Simulation summary

a mean-field microkinetic model on r²SCAN+rVV10//rev-vdW-DF2 (worse than guessing on published processes) run on thermal ALD of TiN on N/Ti-terminated TiN(100) from Ti(C6H6)2, then (CH3)2NNH2, doses: 10 Pa for 2 s then 100 Pa for 10 s, with 5 s purges (remark: this model missed its lab check; the model lacks some of a nitride's states, so a lack of growth may be false; growth from the precursor alone may be false; the model has no sink for the precursor's carbon, so any that stays limits growth; no growth of TiN; that may be false, as this functional puts deposition too far uphill) finished: net growth per cycle (GPC) of N at 100 °C = 0.00 atoms/nm², net growth per cycle (GPC) of Ti at 100 °C = 0.00 atoms/nm², net growth per cycle (GPC) of N at 300 °C = 0.076 atoms/nm², net growth per cycle (GPC) of Ti at 300 °C = 0.076 atoms/nm²